DFT results

With PET-OMat-S (machine-learned potential), we obtain for Hf5Nb3C8 (P4/mmm) a bulk modulus B of 251 GPa. With DFT (PBEsol), we obtain for LuAl3 (P63/mmc) a bulk modulus B of 81 GPa. With DFT (PBE), we obtain for ZnZrO3 (C2/m) a bulk modulus B of 125 GPa. Calculations on TiWO4 (Pc) with PET-OMat-S (machine-learned potential) yield a bulk modulus B of 159 GPa. Calculations on Al3GaAs4 (P-43m) with DFT (PBEsol) yield a bulk modulus B of 72 GPa. Calculations on MgZnO2 (R3m) with SevenNet-l3i5 (machine-learned potential) yield a bulk modulus B of 122 GPa. Calculations on Rb3NaF4 (Pm-3m) with AM05 yield a bulk modulus B of 28 GPa. With DFT (r2SCAN), we obtain for Sn3Si5 (Amm2) a bulk modulus B of 69 GPa. With PET-OMAD-S (machine-learned potential), we obtain for In3Al2P3As2 (Cm) a bulk modulus B of 66 GPa. Calculations on Hf3ZrAl4N8 (P-3m1) with PET-OMat-S (machine-learned potential) yield a bulk modulus B of 234 GPa. With MACE-MPA-0 (machine-learned potential), we obtain for SnSiGeO6 (P1) a bulk modulus B of 30 GPa. Calculations on Lu3Pt3In2Sn (Amm2) with PET-OMAD-S (machine-learned potential) yield a bulk modulus B of 111 GPa. Calculations on GaBP2 (P-4m2) with SevenNet-0 (machine-learned potential) yield a bulk modulus B of 98 GPa. Calculations on Pt2GeSi (P21/m) with MACE-MPA-0 (machine-learned potential) yield a bulk modulus B of 171 GPa. With PET-OMat-S+D3(BJ) (machine-learned potential), we obtain for YScInN3 (C2/m) a bulk modulus B of 170 GPa. With MACE-MPA-0 (machine-learned potential), we obtain for TaSiC2 (P63mc) a bulk modulus B of 163 GPa. With PET-OMat-S (machine-learned potential), we obtain for Li2Sb2SeS3 (P1) a bulk modulus B of 20 GPa. Calculations on BaSrZrTiO6 (I-4) with DFT (r2SCAN) yield a bulk modulus B of 169 GPa. Calculations on In3GaS4 (Pm) with DFT (PBEsol) yield a bulk modulus B of 34 GPa. Calculations on TiNbMn3Fe (Cmc21) with PET-OMat-S (machine-learned potential) yield a bulk modulus B of 175 GPa. With PET-MAD-S 1.6+D3(BJ) (machine-learned potential), we obtain for In2Ga3AlP6 (C2) a bulk modulus B of 76 GPa. Calculations on In4AlP5 (I-4) with PET-OMAD-S (machine-learned potential) yield a bulk modulus B of 68 GPa. With MACE-MPA-0 (machine-learned potential), we obtain for Zn2GeSiN4 (Pc) a bulk modulus B of 180 GPa. Calculations on Zr2TaTiSi8 (Cm) with MACE-MPA-0 (machine-learned potential) yield a bulk modulus B of 153 GPa. With DFT (PBEsol), we obtain for Li3Mg (Fm-3m) a bulk modulus B of 19 GPa. Calculations on Sn3PbS4 (Pm-3m) with DFT-LDA yield a bulk modulus B of 67 GPa. With MACE-MPA-0 (machine-learned potential), we obtain for WMoC (Pna21) a bulk modulus B of 338 GPa. With PET-OMAD-S (machine-learned potential), we obtain for rocksalt SrSe (Fm-3m) a bulk modulus B of 40 GPa. In experiments on it, the bulk modulus is 45 GPa. With MACE-MPA-0+D3(BJ) (machine-learned potential), we obtain for Bi5SbSeTe8 (Cm) a bulk modulus B of 37 GPa. With DFT (PBEsol), we obtain for Co4Pt3Pd (Pmmm) a bulk modulus B of 243 GPa. Calculations on Sc4Zr3O12 (R-3) with rigid-ion Morse (force field) yield a bulk modulus B of 229 GPa. Calculations on BaGaO2F (P4/mmm) with DFT-LDA yield a bulk modulus B of 152 GPa.